DFT results

[GFN1-xTB (tight binding)] tetragonal Al2PAs (P-4m2), -1% biaxial strain in the (110) plane: E_strained − E_unstrained = 1.242 meV/atom, half-trace of the in-plane stress tensor (compression negative) = -0.941 GPa
[optB88-vdW] Na2InGaH4 (Amm2), +1.6% uniaxial strain along [001]: E_strained − E_unstrained = 0.344 meV/atom, axial stress under uniaxial loading (tensile positive) = 0.568 GPa
[PBEsol] delafossite AgInO2 (R-3m), +1.6% biaxial strain in the (11-20) plane, other dimensions held: E_strained − E_unstrained = 6.873 meV/atom, half-trace of the in-plane stress tensor (compression negative) = 4.900 GPa
[MACE-MPA-0 (machine-learned potential)] rhombohedral potassium rubidium bismuth fluoride K2RbBiF6 (R3), +3% biaxial strain in the (11-20) plane, other dimensions held: E_strained − E_unstrained = 5.807 meV/atom, half-trace of the in-plane stress tensor (compression negative) = 1.293 GPa
[SevenNet-l3i5 (machine-learned potential)] zincblende SiGe, +4.5% shear strain between [001] and [110]: E_strained − E_unstrained = 6.261 meV/atom, shear stress = 2.033 GPa
[PET-OMAD-S (machine-learned potential)] Rh5Cd (P4/mmm), +2.4% uniaxial strain along [110]: E_strained − E_unstrained = 7.120 meV/atom, axial stress under uniaxial loading (tensile positive) = 6.485 GPa
[r2SCAN] TiAg3 (P63/mmc), -2% biaxial strain in the (0001) plane (remark: doubtful): E_strained − E_unstrained = 10.26 meV/atom, half-trace of the in-plane stress tensor (compression negative) = -4.893 GPa
[PET-OMAD-S (machine-learned potential)] epsilon1-Cu3Ge, +1% biaxial strain in the (010) plane: E_strained − E_unstrained = 1.257 meV/atom, half-trace of the in-plane stress tensor (compression negative) = 1.616 GPa
[PET-OMAD-S (machine-learned potential)] fcc Ir (Fm-3m), -1.6% biaxial strain in the (111) plane: E_strained − E_unstrained = 21.29 meV/atom, half-trace of the in-plane stress tensor (compression negative) = -15.57 GPa
[vdW-DF2] YBS3 (C2/m), +2.25% biaxial strain in the (001) plane: E_strained − E_unstrained = 7.701 meV/atom, half-trace of the in-plane stress tensor (compression negative) = 2.745 GPa
[r2SCAN] orthorhombic yttrium molybdenum nitride YMoN3 (Ama2), +1.5% biaxial strain in the (010) plane: E_strained − E_unstrained = 5.068 meV/atom, half-trace of the in-plane stress tensor (compression negative) = 3.657 GPa
[r2SCAN] rhombohedral magnesium cadmium sulfide MgCd3S4 (R3m), -1.5% biaxial strain in the (10-10) plane: E_strained − E_unstrained = 2.824 meV/atom, half-trace of the in-plane stress tensor (compression negative) = -1.222 GPa